Simulation summary

a shorted capacitor of polar (Pca21) ZrO2 (111) between Ru(0001) electrodes, 6 cation planes thick, hcp Ru strained to fit the film, abrupt single-domain model, polarization counted from cubic fluorite, with 1/2 F added for each outermost cation at its top interface, polarized away from the top interface; LDA on r2SCAN+rVV10 geometries (remark: not checked against measurements; includes any change in the interface's reconstruction); energy change from the stoichiometric interface (relative to F2 at 0 K, uncorrected) -3.24 eV per F added
a shorted capacitor of polar (Pca21) Hf0.5Zr0.5O2 (111) between Rh(111) electrodes, 6 cation planes thick, ordered alloy, fcc Rh strained to fit the film, abrupt single-domain model, polarization counted from cubic fluorite, with 1/2 F added for each outermost cation at its top interface, polarized toward the top interface; r2SCAN+rVV10 (remark: not checked against measurements; the film became distorted at an interface; includes any change in the interface's reconstruction); energy change from the stoichiometric interface (relative to F2 at 0 K, uncorrected) -3.55 eV per F added